Task: estimate the r2SCAN result for the (110) facet of Si$_{27}$As$_4$ (#217) (remark: may be polar).
Answer: surface formation energy 1.41 J/m2

Q: What does Boltzmann equation in PET-MAD, on a structure that the potential relaxed and DFT didn't give for NaAgIn$_2$Te$_4$ (#82) (temperature: 300)?
A: The fractional contribution of the wave-like channel to κ$_{ph}$ at T = 300 K from the BTE using a machine-learning potential (MLP) is 11.54 %, the 4-phonon scattering normalised by total scattering for heat-transporting modes at 300 K (phonon Boltzmann equation, MLFF) is 27.1 %, the mean free path above which phonons carry half of the heat at 300 K (Boltzmann transport, machine-learned potential) is 12.4 nm, the 300 K lattice thermal conductivity (LTC) along a from the Peierls–Boltzmann equation using a machine-learned potential is 0.75 W/m·K, the κ$_{lat}$ along the b axis at 300 K from the phonon Boltzmann equation with a machine-learned potential is 0.75 W/m·K and the κ$_L$ along c at 300 K (MLIP-BTE) is 0.66 W/m·K.

Task: estimate the r²SCAN+rVV10 result for Tl$_2$SnSiTe$_4$ (#14).
Answer: magnetic moment 0.00 Bohr magnetons per atom

Task: estimate the r2SCAN result for the (110) facet of ScNi (#221) (NM calculation).
Answer: surface formation energy 1.45 J/m2